Calculated properties

ZrHfSbAs (P-3m1) / MS2 (remark: doubtful: it includes the strain energy of another functional's geometry) / energy relative to the P-6m2 order 1.190 meV/atom
Cu<sub>6</sub>GdLaCa (P6<sub>3</sub>/mmc) / r2SCAN (remark: doubtful) / energy relative to the P-6m2 order -3.858 meV/atom
InAlZr<sub>4</sub> (Pmmn) / PET-OMat-S (machine-learned potential) / energy relative to the P-6m2 order -7.963 meV/atom
AuAgCa<sub>2</sub>As<sub>2</sub> (Pmma) / PET-OMAD-S (machine-learned potential) / energy relative to the P-6m2 order 3.448 meV/atom
CrMoW<sub>2</sub>N<sub>4</sub> (P-6) / BEEF-vdW (remark: doubtful: it includes the strain energy of another functional's geometry) / energy relative to the P-6m2 order -13.34 meV/atom
hexagonal ScLuH2Br4 (P-6) / vdW-DF-cx (remark: doubtful: it includes the strain energy of another functional's geometry) / energy relative to the P-6m2 order -1.825 meV/atom
Li<sub>2</sub>Ba<sub>2</sub>AsBi (Pmma) / vdW-DF-C09 (remark: doubtful: it includes the strain energy of another functional's geometry) / energy relative to the P-6m2 order 2.375 meV/atom
GaZn<sub>4</sub>Pt<sub>2</sub>Si (P-6) / HSE06 (remark: doubtful: it includes the strain energy of another functional's geometry) / energy relative to the P-6m2 order -19.09 meV/atom